Computed values

When Rb2PbPdBr6 (space group Fm-3m, #225) is calculated with r2SCAN+rVV10, the energy above hull (E_hull) is 65 meV per atom, the cohesive energy is 3.01 eV per atom, the D_calc is 4.77 g/cc and the formation enthalpy with spin-orbit coupling is -1.174 eV per atom.
When Ba2SrSn2 (space group P4/mbm, #127) is calculated with r²SCAN, the spin contribution to the total magnetic moment with SOC is 0.45 μB per formula unit.
We ran r²SCAN on KNbSiO5 (space group C2/c, #15) and found that its electron effective mass is 1.40 m_e.
We ran HSE06 on Bi3IrO7 (space group P-1, #2) and found that its calculated smallest direct gap is 0.82 eV.
When Ba6N3Se (space group P2_1/m, #11) is calculated with r2SCAN+rVV10, the plasma frequency is 0.97 eV, the root mean square (RMS) electron velocity on the Fermi surface is 3.40 ×10⁵ m/s, the figure of merit ρ_0λ is 182 ×10⁻¹⁶ Ω m², the smallest principal plasma frequency is 0.27 eV, the largest intraband plasma frequency is 1.61 eV and the resistivity–mean free path product along the best axis is 68.1 ×10⁻¹⁶ Ω m².
When Rb2PuS3 (space group C2/m, #12) is calculated with r2SCAN+rVV10, the atomic volume is 29.4 Å³/atom.
We ran r2SCAN+rVV10 on CsAgCdCl4 (space group P2_1/m, #11) and found that its n(Cs 5p) per atom summed over filled states is 6.0, its occupied Cs 5p band center relative to the valence band maximum is -7.01 eV, its n(Ag 4d) per atom summed over filled states is 9.9, its occupied Ag 4d band center relative to the valence band maximum is -1.76 eV, its n(Cd 4d) per atom summed over filled states is 10 and its occupied Cd 4d band center relative to the valence band maximum is -7.65 eV.
We ran r2SCAN shifted to the HSE06 gap on K4Zn3PdF12 (space group Im-3m, #229) and found that its n_∞ is 1.52, its high-frequency relative permittivity is 2.31, its n(589 nm) is 1.54, its Abbe value is 47, its direct absorption edge (α = 1 μm⁻¹) is 4.01 eV and its calculated absorption onset relative to the band gap is 0.10 eV.